DFT results

[RPBE//r²SCAN+rVV10] α-cristobalite SiO2(101) precovered with 4.9 F/nm², with 1.2 O/nm² each then replaced by 2 F, reaction O(surface) + F2(g) → 2 F(surface) + 1/2 O2(g), 1.63 nm² slab cell (remark: not checked against measurements): mean reaction energy (from zero up to this coverage) = -3.71 eV
[r²SCAN+rVV10] WCl6 adsorbed on the clean NiSi(010) surface, indexed in the Pnma setting with b shortest, intact molecule, surface coverage 0.89 nm^-2 (remark: the thin slab distorts; the surface is metastable, as it has a lower form; at best metastable, as a reacted form is lower in r2SCAN+rVV10): net Bader charge on the adsorbate = -1.81 e, work function change on adsorption = 0.68 eV, magnitude of the adsorbate's Hirshfeld spin moment = 0.96 μB
[rev-vdW-DF2//r²SCAN+rVV10] amorphous HfO2 with 6.7 OH/nm², PH3 adsorbed, in-plane cell area 1.19 nm² (remark: not checked against measurements; one patch of a glass that a learned potential made): molecular adsorption energy (negative if bound) = -0.50 eV
[r²SCAN with HSE06 band edges] BN (space group F-43m), interstitial Al (remark: a lower state may be missing; the guest may have taken a host atom's site; the host's gap may be too narrow): transition level above valence band (+1/0) = 3.60 eV, transition level below conduction band (+1/0) = 2.19 eV
[harmonic transition-state theory on rev-vdW-DF2] dissociation of adsorbed CH2NC(CH3)NC into adsorbed CHNC(CH3)NC and H on Rh(111) (remark: this method missed its lab check on barriers): log10 of the forward rate constant in s⁻¹ (200 °C) = 10.3, log10 of the forward rate constant in s⁻¹ (300 °C) = 10.8, log10 of the forward rate constant in s⁻¹ (400 °C) = 11.2, log10 of the backward rate constant in s⁻¹ (300 °C, per site at unit coverages) = 7.1
[r²SCAN-D4//ωB97X-D3(BJ)] electron-induced loss of a singly charged bromine cation from gas-phase MoCl2Br2 leaving neutral MoCl2Br and 2 free electrons (remark: not checked against measurements): thermochemical threshold energy at 0 K = 14.91 eV
[r²SCAN + Landauer transport] interstitial C at the Σ3 (111)[1-10] symmetric tilt grain boundary in CsCl-type RuAl, 1.62 solutes per nm² of boundary (remark: this method missed its lab check on pure metals' clean boundaries; the solute hardly binds there; the solute's site lies off the boundary plane; may not be converged): specific resistance added to the clean boundary's = 0.020 fΩ m², specific resistance = 1.53 fΩ m², mean electron reflection probability = 67.9 %, Landauer conductance per area = 0.4454 ×10¹⁵ S/m²
[PBE0-D3(BJ)//ωB97X-D3(BJ)] reactant adduct in the vapor-phase ligand-exchange step AlCl3 + Zn(C2H5)2 → Al(C2H5)Cl2 + Zn(C2H5)Cl, singlet state (remark: not checked against measurements): enthalpy at 298 K relative to the separated reactants = -46.5 kJ/mol
[ωB97X-D3(BJ)] gaseous GaMe2I, name: iododimethylgallium: zero-point energy = 1.980 eV
[RPBE//rev-vdW-DF2] reaction CCHCH2CCCH2CH2CHO* + O* → CCHCH2CCCH2CH2CO* + OH* on the Ir(211) surface (remark: not checked against measurements): reaction energy (each species adsorbed separately) = -0.53 eV
[DD-PBE0 on HSE06 geometries] zinc-blende GaAs (space group F-43m), N on As's site next to a vacancy of Ga, charge -1, spin 1, about Cs symmetry, nucleus: As with 4 Ga at 2.45 to 2.48 Å, 4.08 Å from the atom with the most spin, mean of 2 alike: quadrupole coupling eQVzz/h of ⁷⁵As = 12.2 MHz, net spin on the atom (in its Voronoi cell) = 0.046 electrons
[rev-vdW-DF2] single Ir adatom on clean tetragonal W2N(001) (β-Mo2N structure) (remark: the adatom is metastable, as it's lower once it enters or rearranges the surface; the surface is metastable, as it has a lower form): distance to the nearest W atom (at its lowest site) = 2.61 Å, height above the clean surface's outermost atom (at its lowest site) = 1.43 Å, Bader charge (at its lowest site) = -0.79 e, magnitude of its Hirshfeld spin moment (at its lowest site) = 0.00 μB
[HSE06 on r²SCAN geometries] structurally rearranged amorphous Si3N4 surface bearing NH2 and NH groups, recoil ejection of NH2 from the surface, entire NH2 fragment knocked perpendicularly away from the surface, initially held by 1 N–Si bond with its N atom 0.75 Å lower than the highest atom, lateral cell area 1.16 nm², 0 K (remark: not checked against measurements; a learned potential made the glass): frozen-atom removal energy (to take neutral NH2 far away with every atom frozen) = 5.03 eV
[r²SCAN+rVV10] silicon dangling bond with two N neighbors and one O neighbor, near the interface between Si(001) and Si2N2O, 3.4 Å into the amorphous Si2N2O from interface 2, total charge 0, reaction: Si-H + NH3 → Si-NH2 + H2 (remark: one path at one site in one model; the bonds that change differ from those named; not checked against measurements): energy of the initial state relative to the neutral passivated site alone and NH3 in the gas = 0.23 eV, energy of the transition state relative to the neutral passivated site alone and NH3 in the gas = 2.56 eV, energy of the final state relative to the neutral passivated site alone and NH3 in the gas = 1.61 eV
[LAK + Boltzmann transport with a constant mean free path] monoclinic RhBi2, r²SCAN geometry, b < a < c setting (remark: not checked against measurements): transverse orbital magnetoresistance Δρ/ρ (averaged over three axes, with field times mean free path at 100 T nm) = 2.7 %, transverse orbital magnetoresistance Δρ/ρ (averaged over three axes, with field times mean free path at 1000 T nm) = 120 %, longitudinal orbital magnetoresistance Δρ/ρ (averaged over three axes, with field times mean free path at 100 T nm) = 0.97 %, longitudinal orbital magnetoresistance Δρ/ρ (averaged over three axes, with field times mean free path at 1000 T nm) = 18 %
[r2SCAN meta-GGA] amorphous InGaZnO4 with a low mass density of 5.24 g cm⁻³, O atom (bonded to 1 Ga and 3 Zn; 2.90 Å from the defect) at an O vacancy holding one H (charge +1; as H on metal; the missing O was bonded to 2 Ga and 1 Zn; nearest metals Ga at 1.8 Å, Ga at 1.9 Å, Zn at 2.6 Å, Zn at 3.0 Å and Zn at 3.2 Å) (remark: such values missed their lab check; a learned potential made the glass): quadrupole coupling C_Q of ¹⁷O = 2.44 MHz, field-gradient asymmetry η = 0.45
[RPBE//rev-vdW-DF2] CH2CHCCH2O/Ru(10-15) (remark: the same calculation in rev-vdW-DF2 missed its lab check): formation energy (against CH4(g), H2O(g) and H2(g)) = 4.78 eV
[r2SCAN meta-GGA] interstitial H in amorphous In2O3, charge +1, as a hydroxyl whose O is bonded to In at 2.20 Å, In at 2.21 Å, In at 2.62 Å, with the next O 1.71 Å from H (remark: a learned potential made the glass; this method's wavenumbers just missed their lab check): harmonic O-H stretch wavenumber = 3140 cm-1, O-H bond length = 0.995 Å, Bader charge of H = 0.61 e
[r²SCAN+rVV10 on rev-vdW-DF2 geometries] bare Co(0001) surface, ordered monolayer of the thiol C11H24S (R-SH → RS* + ½ H2, R = undecyl), molecules packed at 4.76 per nm², 1 to a cell (remark: this kind of calculation missed its lab check; such changes were mostly too negative): change in work function on coating = -1.89 eV
[r2SCAN meta-GGA] O interstitial in 2:1:1 (In:Ga:Zn) amorphous In-Ga-Zn oxide, at a site where it rests at charge 0 as a peroxide ion, with O bonded to Zn at 2.06 Å, In at 2.18 Å, In at 2.40 Å, and O bonded to In at 2.16 Å, In at 2.19 Å, Zn at 2.28 Å (remark: a learned potential made the glass; not checked against measurements, and a related check on crystals missed; one site in one model): transition level above valence band (0/-2) = 0.34 eV
[r²SCAN+rVV10] SiF4 on θ-TaN(0001) with a full NH layer in place of the next N layer, intact molecule, surface coverage 1.12 nm^-2 (remark: not checked against measurements; an idealized termination): adsorption energy (negative if bound) = -0.27 eV
[r2SCAN meta-GGA] amorphous phase of In-Ga-Zn-O with 5:1:3 cation stoichiometry, O atom (bonded to 3 In and 1 Zn at 2.07 to 2.22 Å), undefected host, quenched structure no. 4 (remark: such values missed their lab check; a learned potential made the glass): quadrupole coupling C_Q of ¹⁷O = -2.36 MHz, field-gradient asymmetry η = 0.67
[DFT-LDA] periodic stack of TiO2 and ZrO2 (001) layers sharing one rutile lattice, 1 and 1 cation planes in turn, stress-free, space group Cmc21, the ideal rutile cell's axes a ≤ b (remark: not checked against measurements; undoped rutile TiO2 comes out much too soft): mean polar displacement of Ti along a = 0.000 Å, mean polar displacement of Ti along b = 0.000 Å, mean polar displacement of Ti along c = 0.212 Å
[optB88-vdW//rev-vdW-DF2] CH2CHCH2 adlayer on Si-terminated MnP-type RhSi(011) (b < a < c), slab cell with a surface area of 1.58 nm² (remark: not checked against measurements): mean formation energy per adsorbate (0.6 per nm², against CH4(g) and H2(g)) = 2.11 eV, mean formation energy per adsorbate (1.9 per nm², against CH4(g) and H2(g)) = 2.18 eV, mean formation energy per adsorbate (2.5 per nm², against CH4(g) and H2(g)) = 2.21 eV, mean formation energy per adsorbate (3.8 per nm², against CH4(g) and H2(g)) = 2.28 eV, mean formation energy per adsorbate (4.4 per nm², against CH4(g) and H2(g)) = 2.31 eV, mean formation energy per adsorbate (5.1 per nm², against CH4(g) and H2(g)) = 2.36 eV